DFT-r2SCAN gives tetragonal Sc-Co-Au compound Sc2CoAu [P4/mmm] a real permittivity ε′ at 633 nm of 1.2 and an Im(ε) at 633 nm of 12.